Simulation summary

Formula & Symmetry & Case & Functional & Shear modulus G [GPa] & E-modulus [GPa] \\
\hline
HoV2Ru4Ge2 & P4/mmm, no. 123 & - & GGA-PBE & 77 & 201 \\
Tl2NiVCl6 & Fm-3m & - & r2SCAN+rVV10 & 26 & 66 \\
CsV2O5 & Pmmn & - & r²SCAN & 24 & 62 \\
Au$_2$AgI$_3$ & C2/m, No. 12 & - & r2SCAN+rVV10 & 7 & 19 \\
vanadium antimonate & I4$_1$md, No. 109 & - & r2SCAN+U & 109 & 281 \\
Ta$_2$Hf$_2$ScN$_4$ & R$\bar{3}$m, No. 166 & - & r²SCAN & 102.6 & 273 \\
WTaZnO$_6$ & Cmmm, No. 65 & - & r²SCAN & 100 & 261 \\
LiWS2 & P21/m & - & r²SCAN & 56.6 & 140 \\
manganese tetraboride & Pnnm, No. 58 & - & r²SCAN & 263.3 & 601 \\
Hf5Ga3 & P63/mcm & no spin & r²SCAN & 72 & 183 \\
Cu$_2$WBa$_2$P$_4$ & P4$_2$/nnm, No. 134 & - & r²SCAN & 39 & 96 \\
arsenopyrite (iron sulfarsenide) & - & - & r²SCAN & 130.2 & 304 \\